Task: estimate the GGA-PBEsol result for a symmetric [1-10] tilt grain boundary on the (112) plane of C11b MoSi2 containing Zn in place of Mo (areal solute density 1.22 atoms/nm²) (remark: not checked against measurements).
Answer: segregation energy at the most favorable site relative to the corresponding bulk MoSi2 site, negative if segregating -0.79 eV

Q: What does ωB97M-V/C-PCM//B3LYP-D4 give for the reaction of SiF3-H with aqueous H3O⁺ that breaks the Si-H bond by acid hydrolysis (1 M etchant, 3 more waters treated explicitly, associative channel) (remark: this method missed its lab check; probably too high, as the hydronium must stay beside the bond)?
A: The ΔG of the reactant complex vs. separated reactants (25 °C) is 40.7 kJ/mol, the Gibbs energy of the first transition state relative to the separated reactants (2 Si-O bonds form and H transfer, 25 °C) is 107.2 kJ/mol, the ΔG(separated reactants → intermediate adduct) at 25 °C is 80.1 kJ/mol, the ΔG‡ of TS2 (Si–H scission with H transfer, 25 °C) measured from the separated reactants is 117.1 kJ/mol and the ΔG of the product complex vs. separated reactants (25 °C) is -34.3 kJ/mol.

Task: estimate the LAK with a full core hole on r2SCAN geometries result for an O atom (neighbours In at 2.08 Å (which has 5 O), In at 2.11 Å (5 O), In at 2.18 Å (6 O); 2.24 Å from the defect) at an O vacancy (charge +2; the missing O was bonded to 3 In; nearest metals In at 2.2 Å, In at 2.3 Å, In at 2.5 Å, In at 3.4 Å and In at 3.4 Å) in indium gallium oxide (amorphous, 2 In per 1 Ga) (1 eV broadening, energies calibrated against the measured ZnO peak) (remark: such values missed their lab check; a learned potential made the glass).
Answer: O K-edge onset energy (σ = 0.25 Mb) 531.31 eV, normalized first moment of the O K-edge XAS spectrum over 528–548 eV 538.15 eV, energy of the 1st of 3 peaks in the oxygen K-edge X-ray absorption spectrum 532.9 eV, photon energy of O K-edge absorption peak 2 of 3 536.7 eV and oxygen K-edge NEXAFS peak position (3rd peak out of 3) 540.9 eV

Q: What does rev-vdW-DF2 give for Sc(N(CH3)2)3 adsorbed on Al/Sc-terminated Al3Sc(111) precovered with 10.3 H per nm² (2.03 nm² cell) (remark: the surface itself rearranges)?
A: The net Bader charge of the adsorbate is -0.16 e, the Δφ on adsorption is -0.37 eV and the highest harmonic wavenumber of the adsorbate is 3002 cm^-1.

Q: What does optB86b-vdW give for a parallel bilayer of H-WTe2 on ZrS2 in AbC CaC stacking (stacking order: bottom → top, anions: uppercase, in-plane lattices: strained to match) (remark: not checked against measurements; rough, as the gap is nearly or fully closed; sensitive to the choice of valence shells)?
A: The energy relative to AbC AbA stacking is 90.29 meV per unit cell and the interlayer spacing d (between the facing atomic planes) is 3.743 angstrom.

Q: What does rev-vdW-DF2 give for a 3-atom Ru nanocluster on the Si(100)-(2×1) surface whose dimer atoms are each terminated by one H (lowest-energy motif found, surface reactions not excluded) (remark: the same calculation in r2SCAN+rVV10 missed its lab check; an atom lies within the surface; the lowest form lies wholly beneath the top layer; it reacts with the surface, and a lower structure may well be missing)?
A: The Eb = [n E_adatom/slab − E_cluster/slab − (n − 1) E_slab]/n is 0.62 eV.

Q: What does LDA give for antipolar orthorhombic (Pbca) HfO2 with Y on 12.5% of the cation sites and compensating vacancies on 3.12% of the O sites, with the dopants filling adjacent cation planes in turn, normal to the polar phase's b axis (stress-free, Hf28Y4O62 cell) (remark: not checked against measurements)?
A: The relative energy with respect to the ferroelectric Pca2_1 phase is 2.1 meV per formula unit.

Task: estimate the r2SCAN + harmonic transition-state theory result for He migration by the interstitial mechanism in NiSi2 (Fm-3m) (on the way He takes a site of Si and pushes that atom out) (remark: not checked against measurements; a lower path may have been missed).
Answer: common logarithm of the diffusion constant in m² s⁻¹ at 100 °C -51.0, common logarithm of the diffusion constant in m² s⁻¹ at 400 °C -30.6, common logarithm of the diffusion constant in m² s⁻¹ at 800 °C -21.1, diffusion activation energy Q (from the slope of the Arrhenius plot at 400 °C) 3.39 eV and log₁₀[D₀/(m² s⁻¹)] at 400 °C -5.2

Q: What does RPBE//r2SCAN+rVV10 give for initially bare α-Al2O3(0001), after replacing 10.2 O per nm² by S (surface area of 1.37 nm² per cell) (remark: a rebuilt layer, which a real surface needn't reach)?
A: The vacuum level offset between the modified and unmodified surfaces (modified minus unmodified), referenced to the bulk-like region of the slab is 2.21 eV.

Task: estimate the r²SCAN result for V_O near the Al2O3/In0.5Ga0.5As(001) interface (As-terminated In0.5Ga0.5As) (5.2 Å into the amorphous Al2O3 from interface 1, the upper As-terminated (001) face of In0.5Ga0.5As against Al2O3, total charge +2, reaction: H in the O vacancy + H on a nearby anion → the vacancy + H2) (remark: one path at one site in one model; the bonds that change differ from those named; an end point may not be fully relaxed; may include a change elsewhere in the stack; the top is that of another move than the named bonds'; more than one step, with one saddle converged; the path dips below its start; the reactants have a lower arrangement; only H's modes are counted, with one too many at the saddle; not checked against measurements).
Answer: vibrational zero-point term in the forward activation barrier for ¹H -0.118 eV, forward-barrier shift from zero-point motion with deuterium -0.084 eV, zero-point shift of the backward barrier, protium -0.005 eV, zero-point energy correction to the reverse barrier for deuterium -0.003 eV, zero-point energy contribution to ΔE of reaction, with hydrogen -0.113 eV and zero-point energy contribution to ΔE of reaction, with deuterium -0.080 eV

Q: What does PBEsol on HSE06 geometries give for the Y–Sc complex (YZr–ScHf) in ordered Hf0.5Zr0.5O2 (Pc) (polar orthorhombic phase, Hf and Zr in alternate (001) planes, charge -1, spin 1/2, about C1 symmetry, nucleus: Hf with 7 O at 2.03 to 2.26 Å, 4.55 Å from the atom with the most spin) (remark: this charge is never the stable one)?
A: The net spin within the atom's Voronoi cell is 0.001 electrons.

Task: estimate the LAK on r2SCAN geometries result for a Zn atom (bonded to 4 O; 3.74 Å from the defect) at an O vacancy (charge 0; the missing O was bonded to 1 Ga and 2 Zn; nearest metals Zn at 1.5 Å, Ga at 1.7 Å, Zn at 1.9 Å, Ga at 3.2 Å and In at 3.6 Å) in a-InGaZnO (In:Ga:Zn = 1:4:1) (remark: such values missed their lab check; a learned potential made the glass; includes a lasting rearrangement of the glass; the sign means little, as η is near 1).
Answer: ⁶⁷Zn NQCC (C_Q) -27.5 MHz

Q: What does HSE06 on r2SCAN geometries give for a Ga atom (bonded to 4 O; 3.58 Å from the defect) at an O vacancy (charge 0; the missing O was bonded to 1 In, 1 Ga and 1 Zn; nearest metals In at 1.3 Å, Ga at 1.7 Å, Zn at 3.2 Å, In at 3.4 Å and Zn at 3.5 Å) in a-InGaZnO (In:Ga:Zn = 1:2:1) (remark: such values missed their lab check; a learned potential made the glass; includes a lasting rearrangement of the glass)?
A: The NQCC C_Q for Ga-71 is 23.3 MHz.

Task: estimate the rev-vdW-DF2 result for the band of the antisymmetric Si-Cl stretch of Cl bonded to Si (2 modes per cell) at the reacting site after the step O-Si(SiCl3)Cl2* + H2O → O-Si(SiCl3)Cl(OH)* + HCl (earlier: Si2Cl6 binds at O-H and loses Cl as HCl; SiCl3 = trichlorosilyl) on amorphous InGaZnO4 with 6.9 OH/nm² (in-plane cell area of 1.2 nm²) (remark: not checked against measurements; one small patch, and a learned potential made the glass; the product may have lower forms).
Answer: infrared band strength per cell for out-of-plane polarisation 110 km/mol

Q: What does r2SCAN-D4//ωB97X-D3(BJ) (ωB97X-V for some structures) give for the product complex of the gas-phase ligand exchange WH(O)F3 + AlH3 → WH2(O)F2 + AlH2F (singlet) (remark: not checked against measurements)?
A: The enthalpy at 298 K with respect to the infinitely separated reactants is -223.6 kJ/mol.

Task: estimate the rev-vdW-DF2 result for fluorine interstitial in the subsurface region of ScSi(010) (Sc-terminated) (axes c < a < b, the most weakly bound atom of an adsorbed layer of 5.2 F atoms/nm² (3 per cell), with the others left on the surface, most stable site 2.15 to 4.3 Å deep).
Answer: height of F relative to the top atomic plane of the clean surface -3.55 angstrom, closest fluorine–scandium contact distance 2.19 angstrom, closest fluorine–silicon contact distance 2.61 angstrom, minimum separation between this F and the remaining F adatoms 5.62 angstrom and atoms-in-molecules (AIM) charge of fluorine -0.88 e

Task: estimate the binary-encounter-Bethe (BEB) theory on G0W0 levels//ωB97X-D3(BJ) result for gaseous AlMe2(OMe) (name: methoxodimethylaluminium) (remark: not checked against measurements).
Answer: electron-impact ionisation rate coefficient for Maxwellian electrons at kT = 2 eV 2.8e-16 m³/s, electron-impact ionisation rate coefficient for Maxwellian electrons at kT = 3 eV 2.6e-15 m³/s, electron-impact ionisation rate coefficient for Maxwellian electrons at kT = 5 eV 1.8e-14 m³/s and electron-impact ionisation rate coefficient for Maxwellian electrons at kT = 10 eV 9.8e-14 m³/s

Task: estimate the HSE06 on r2SCAN+rVV10 geometries result for wurtzite GaN alloyed with Mg and Ti at 16.7% and 16.7% of the cation sites, respectively ((0001) film, +2% biaxial strain, one Ga32Mg8Ti8N48 SQS) (remark: this method missed its lab check).
Answer: theoretical E_gap (counting any defect levels) 2.82 eV

Q: What does RPBE//r2SCAN+rVV10 give for the reaction Br* + H* → HBr (ligand's removal by adsorbed hydrogen; following HBr → Br* + H*) on Al(111) clean surface (A = 1.10 nm² per surface cell) (remark: not checked against measurements)?
A: The forward barrier, highest climb from a minimum to a saddle point is 1.02 eV, the reverse reaction barrier relative to the adsorbed product state is 0.22 eV and the energetic span δE, max(Ej − Ei) with state j after state i, desorption included is 1.02 eV.

Task: estimate the r²SCAN result for a neutral Si vacancy defect (VSi) in NbSi2 (P6222) (chemical potentials bounded by the elemental phases or spontaneous vacancy formation, competing compounds not considered) (remark: not checked against measurements).
Answer: defect formation energy (Nb-rich) 1.63 eV and defect formation energy (Si-rich) 2.43 eV

Task: estimate the optB88-vdW//rev-vdW-DF2 result for the reaction C2H4* → CH2CH* + H* on Al-terminated NiAl(100) (remark: the same calculation in rev-vdW-DF2 missed its lab check).
Answer: barrier height from the adsorbed reactant to the transition state 1.32 eV and transition-state energy referenced to the vapor-phase reactant -0.53 eV

Task: estimate the r2SCAN-D4/SMD//B3LYP-D4 result for the Si-O bond-breaking reaction in wet etching of borosilicate glass (modeled as a SiF3-OB(OH)2 cluster) by aqueous H3PO4 (1 M etchant, 3 more waters treated explicitly, associative channel) (remark: this method missed its lab check).
Answer: ΔG of the product complex vs. separated reactants (25 °C) 0.6 kJ/mol

Task: estimate the harmonic transition-state theory on r2SCAN+rVV10//rev-vdW-DF2 result for HCOOH* dissociation into HCO* and OH* on Mo(110) with 1.8 preadsorbed CH2CHCHCH2 per nm² (in-plane cell area 1.12 nm²) (remark: the same calculation in rev-vdW-DF2 missed its lab check on clean surfaces' barriers; the layer has a lower arrangement that the search missed; any barrier to entering the layer is left out).
Answer: log10 of the reactive sticking coefficient at 300 °C, neglecting site blocking by the layer 0.0

Task: estimate the optB88-vdW//rev-vdW-DF2 result for cyclo[C(CH(CH2)(CH3))CHCHC(CH3)CHCH](ads) + O(ads) → cyclo[C(C(CH2)(CH3))CHCHC(CH3)CHCH](ads) + OH(ads) on Ru(10-15) (remark: the same calculation in rev-vdW-DF2 missed its lab check; a lower path, on which other bonds change too, may exist).
Answer: E_act vs. separately adsorbed reactants 1.78 eV